First-principles data

Formula, Space group, Method, Remark, Result
copper(II) hexafluorotitanate (CuTiF6), No. 139, r2SCAN+U, -, ΔEf -2.96 eV per atom
MgCoF5, C2/c, r2SCAN+U shifted to the HSE06 gap, -, direct optical absorption onset E_onset at 1 μm⁻¹ 4.57 eV; calculated absorption onset relative to the band gap 0.35 eV; direct optical absorption onset E_onset at 10 μm⁻¹ 4.99 eV; direct optical absorption coefficient α at λ = 589 nm 0.00 per μm; η_max of an ideal 0.5 μm thick solar cell (direct transitions only) 0.0 %
LiAu2F8, No. 12, r2SCAN+rVV10, -, hole DOS mass mdh 8.6 m0; NV (300 K) 6.3e+20 cm^-3; splitting between the top valence band and the next same-spin band 0.00 eV
La2CuS4, No. 11, r2SCAN, -, C11 112 GPa; C12 46.2 GPa; C13 49.3 GPa; C22 115 GPa; C23 42.5 GPa; C33 139 GPa
AgAuZn6, No. 148, r2SCAN, -, orbital-resolved DOS at EF for Ag 4d (eV⁻¹ per Ag atom) 0.028; orbital-resolved DOS at EF for Au 5d (eV⁻¹ per Au atom) 0.063; orbital-resolved DOS at EF for Zn 3d (eV⁻¹ per Zn atom) 0.005
C4H10N14O3, No. 2, r2SCAN+rVV10, -, average QTAIM atomic volume of C 7.1 Å^3; average QTAIM atomic volume of H 2.7 Å^3; average QTAIM atomic volume of O 14.8 Å^3; average QTAIM atomic volume of N 12.4 Å^3
barium molybdate (BaMoO4), No. 11, r2SCAN shifted to the HSE06 gap, -, direct optical absorption onset E_onset at 1 μm⁻¹ 5.63 eV; calculated absorption onset relative to the band gap 0.03 eV; direct optical absorption onset E_onset at 10 μm⁻¹ 5.82 eV; direct optical absorption coefficient α at λ = 589 nm 0.00 per μm; η_max of an ideal 0.5 μm thick solar cell (direct transitions only) 0.0 %
Ca2NiPt3Ga4, No. 115, r2SCAN, -, 3d-projected electron count per Ni site in the occupied bands 8.9; centroid of the occupied Ni 3d PDOS (EF = 0) -1.85 eV; 5d-projected electron count per Pt site in the occupied bands 9.1; centroid of the occupied Pt 5d PDOS (EF = 0) -3.78 eV; 4s-projected electron count per Ga site in the occupied bands 1.3; centroid of the occupied Ga 4s PDOS (EF = 0) -6.87 eV
YAl2B28, P1, r2SCAN, -, ΔEf -0.17 eV per atom
Cs2SiSe4, No. 12, r2SCAN+rVV10, -, elastic shear modulus 8.3 GPa; elastic modulus 21.3 GPa; Poisson's ratio σ 0.29; calculated density 4.14 g/cc; B 16.5 GPa; universal elastic anisotropy (AU) 1.0
ordered YAs0.8P0.2, No. 87, r2SCAN, -, ΔEf -1.82 eV per atom
Rh4AgZnGa2, No. 123, r2SCAN, -, average partial charge on rhodium by Bader partitioning -0.44 e; average partial charge on silver by Bader partitioning 0.03 e; average partial charge on zinc by Bader partitioning 0.51 e; average partial charge on gallium by Bader partitioning 0.62 e
Zr3Ni2RhZn3, P-62m, r2SCAN, -, abs(CQ) for Zn 8.75 MHz; frequency of the uppermost Zn NQR line 2.63 MHz
BaGaSb, No. 156, r2SCAN+rVV10 shifted to the HSE06 gap, -, n∞ 4.44; electronic contribution to the dielectric constant 19.7; n(589 nm) 4.09; long-wavelength birefringence 0.931; optical anisotropy Δn (589 nm) 0.627; direct optical absorption onset E_onset at 1 μm⁻¹ 0.86 eV
TcAl6, No. 63, r2SCAN, -, free-carrier plasma frequency 3.27 eV; Fermi velocity vF (rms) 5.46 ×10⁵ m/s; electrical resistivity times electron MFP 27.5 ×10⁻¹⁶ Ω m²; lowest Drude plasma frequency 2.48 eV; maximum plasma energy ħω_p 3.72 eV; ρ0λ along the best axis 22.4 ×10⁻¹⁶ Ω m²
HfPd5Cu2, I4/mmm, r2SCAN, -, DOS at the Fermi level (SOC included) 0.16 per eV per atom
MnNb4C2S4, P2/m, r2SCAN, -, centroid of the occupied S 3p PDOS (EF = 0) -4.38 eV
V3Cl8, No. 12, r2SCAN+U+rVV10, -, intralayer electron effective mass 4.8 m0; electron DOS mass mde 8.2 m0; Nc at 300 K 5.8e+20 cm^-3; CB1–CB2 separation within the CBM spin channel 0.15 eV; opposite-spin CB edge relative to the overall CB minimum 1.74 eV; mh 12 m0
potassium magnesium vanadate (KMgVO4), No. 148, HSE06, -, calculated minimum direct band gap 5.46 eV; bandgap calculated with spin–orbit coupling (SOC) 5.43 eV
CoOs(NH3)6(SCN)6, No. 2, r2SCAN+rVV10, -, E above hull 148 meV atom⁻¹; cohesive energy (E_coh) 4.19 eV per atom; calculated density 2.31 g/cc; spin-orbit-corrected formation energy per atom -0.150 eV per atom
Y2AuZn3Al4, No. 115, r2SCAN, -, position of the reflectivity dip 660 nm; reflectivity at the bottom of the spectral dip 52 %
Ti4Ta2Mo, No. 2, r2SCAN, -, abs(CQ) for Mo 3.13 MHz; frequency of the uppermost Mo NQR line 0.847 MHz
Fr2NaEuBr6, Fm-3m, r2SCAN+rVV10, -, V/N 36.5 Å³/atom
Na2CoU2(C2O4)6·4H2O, No. 2, HSE06, -, maximum absolute site-projected moment within Co spheres 2.66 Bohr magnetons; maximum absolute site-projected moment within U spheres 1.75 Bohr magnetons
aluminum monosulfide (AlS), No. 12, r2SCAN+SOC, -, spin splitting ΔEVB 0.00 meV; k-linear spin-splitting coefficient of the valence band 0.00 eV Å; conduction-band spin splitting Δc 0.00 meV; spin-splitting parameter α of the conduction band 0.00 eV Å
gadolinium oxyhydride (GdHO), No. 216, r2SCAN, -, V/N 12.9 Å³/atom
Cs3ZrF7, No. 8, r2SCAN, -, V/N 22.0 Å³/atom
Hf3Ni8Cu, No. 160, r2SCAN, -, average QTAIM atomic volume of Hf 13.2 Å^3; average QTAIM atomic volume of Ni 12.7 Å^3; average QTAIM atomic volume of Cu 13.3 Å^3
Ta2SiTe4, No. 14, r2SCAN+rVV10, -, effective mass of holes in the b direction 0.45 m0; mh* (20° from c) 1.1 m0; mh* (20° from a*) 1.3 m0
Be2AmSi2O7, No. 31, r2SCAN shifted to the HSE06 gap, -, refractive index na at 589 nm 1.78; index of refraction for b-polarized light (589 nm) 1.80; refractive index along the c axis at 589 nm 1.80
SrFe2Ga3, Cmcm, r2SCAN, -, elastic shear modulus 47.6 GPa; elastic modulus 118 GPa; Poisson's ratio σ 0.24; calculated density 6.22 g/cc; B 75.9 GPa; universal elastic anisotropy (AU) 0.36
La2IrAu, P21/m, r2SCAN, "metallic, and in good metals electrons carry most of the heat", "K/G 3.87; longitudinal sound velocity 3.07 km/s; transverse speed of sound 1.34 km/s; average sound speed v_avg 1.52 km/s; Debye temperature (ΘD) 152 K; κL,min 0.36 W/m-K"